r2SCAN+rVV10 predicts that P63/mmc SrIn2P2 (0001)/R-3c Al2O3 (0001) has an interface separation energy of 0.831 J/m2, a closest atomic contact across the interface of 2.22 Å and an interface dipole (ID) of -0.0403 eV.

r2SCAN+rVV10 predicts that I4/mcm Nb5Si3 (101)/Fm-3m Al (111) has an interface separation energy of 3.05 J/m2, a closest atomic contact across the interface of 2.59 Å and a work function difference (Nb5Si3 minus Al) of -0.215 eV.

r2SCAN+rVV10 predicts that I4/mmm TiAl3 (112)/P63/mcm Ti5Si3 (10-10), coincidence cell 2 has an interface separation energy of 3.42 J/m2, a closest atomic contact across the interface of 2.48 Å and a work function difference (TiAl3 minus Ti5Si3) of 0.537 eV.

r2SCAN+rVV10 predicts that P-3m1 Co2AlSi2 (11-20)/F-43m BP (110) (remark: this method failed a lab check: work of separation) has an interface separation energy of 2.37 J/m2.

r2SCAN+rVV10 predicts that P-3m1 Ta2C (01-11)/C2/c LaNbO4 (010) (remark: this method failed a lab check: work of separation) has an interface separation energy of 1.50 J/m2.

r2SCAN+rVV10 predicts that P21/m ZrSe3 (101)/F-43m AlAs (110), coincidence cell 2 has an interface separation energy of 0.459 J/m2, a closest atomic contact across the interface of 2.45 Å and an interface dipole (ID) of 0.350 eV.

r2SCAN+rVV10 gives Pa-3 MgSe2(110) on P21/m HfS3(001) an interface separation energy of 0.270 J/m2, a closest atomic contact across the interface of 3.07 Å and an interface dipole (ID) of 0.256 eV.

r2SCAN+rVV10 predicts that P63/mmc Mg (0001)/Pnma NiGe (001) has an interface separation energy of 2.16 J/m2, a closest atomic contact across the interface of 2.62 Å and a work function difference (Mg minus NiGe) of -0.680 eV.

r2SCAN+rVV10 gives R-3m CuGaO2 (11-20)/Pbam Ca2SnO4 (010) an interface separation energy of 1.41 J/m2, a closest atomic contact across the interface of 1.89 Å and an interface dipole (ID) of 1.93 eV.

r2SCAN+rVV10 gives R-3m La2GeI2 (0001)/P63mc ZnS (0001)B [4H polytype], coincidence cell 2 an interface separation energy of 0.209 J/m2, a closest atomic contact across the interface of 3.83 Å and an interface dipole (ID) of -0.127 eV.

r2SCAN+rVV10 predicts that F-43m TmNiSb (110)/R-3c LaAlO3 (10-14) has an interface separation energy of 1.06 J/m2, a closest atomic contact across the interface of 1.97 Å and an interface dipole (ID) of 0.683 eV.

r2SCAN+rVV10 predicts that the TiN (001) (rock salt type)/Pb (111) interface has a work of interfacial separation per unit area of 0.940 J/m2, an adhesion energy W_ad (capped at twice the metal's surface energy) of 0.931 J/m2, a contact angle of 0 degrees and a metal–substrate distance of 3.02 Å.

r2SCAN+rVV10 gives Fm-3m Rb2PbCl6 (110)/F-43m ZnSe (110) an interface separation energy of 0.480 J/m2, a closest atomic contact across the interface of 2.21 Å and an interface dipole (ID) of 0.620 eV.

r2SCAN+rVV10 predicts that Fm-3m Ag (100)/Fm-3m HfC (100), coincidence cell 2 has an interface separation energy of 1.60 J/m2, a closest atomic contact across the interface of 2.35 Å and a work function difference (Ag minus HfC) of 0.0228 eV.

r2SCAN+rVV10 predicts that C2/m TaSb2 (001)/Pmc21 AlInN2 (110) [wurtzite (10-10)] (remark: this method failed a lab check: work of separation) has an interface separation energy of 2.42 J/m2.

r2SCAN+rVV10 predicts that R-3m MgB9N (0001)/P63/mmc WSe2 (0001) has an interface separation energy of 0.462 J/m2, a closest atomic contact across the interface of 2.44 Å and an interface dipole (ID) of 0.0927 eV.

r2SCAN+rVV10 gives Cu(111) on BaO-ended BaSnO3(001) (cubic perovskite structure) (remark: this method failed a lab check: a work of adhesion's change between two substrates) a work of interfacial separation per unit area of 0.630 J/m2, an adhesion energy W_ad (capped at twice the metal's surface energy) of 0.631 J/m2 and a contact angle of 131 degrees.

r2SCAN+rVV10 gives Fm-3m Pb (100)/Pnma SrH2 (100) (remark: this method failed a lab check: work of separation) an interface separation energy of 0.507 J/m2.

r2SCAN+rVV10 predicts that P42/mnm MgF2 (110)/C2/c Y2SiO5 (10-1) has an interface separation energy of 1.20 J/m2, a closest atomic contact across the interface of 1.97 Å and an interface dipole (ID) of 0.284 eV.

r2SCAN+rVV10 predicts that Cmcm VB (010)/P42/nmc ZrO2 (100) (remark: this method failed a lab check: work of separation) has an interface separation energy of 2.60 J/m2.

r2SCAN+rVV10 gives Fm-3m Au(111) on P-3m1 CaMg2Sb2(0001) (remark: this method failed a lab check: work of separation) an interface separation energy of 1.58 J/m2.

r2SCAN+rVV10 gives Fm-3m Al (110)/Pnma BaCl2 (001) (remark: this method failed a lab check: work of separation) an interface separation energy of 0.375 J/m2.

r2SCAN+rVV10 gives Pnma Ca2Ge (011)/F-43m CuI (110) an interface separation energy of 1.31 J/m2, a closest atomic contact across the interface of 2.33 Å and an interface dipole (ID) of -1.66 eV.

r2SCAN+rVV10 gives Fm-3m CoSi2 (111)/P213 RhSi (111) an interface separation energy of 3.97 J/m2, a closest atomic contact across the interface of 2.42 Å and a work function difference (CoSi2 minus RhSi) of 0.614 eV.